- Ca$_2$PbO$_4$ (Pbam, No. 55): PBE hole effective mass (harmonic mean over directions) 1.891 m_e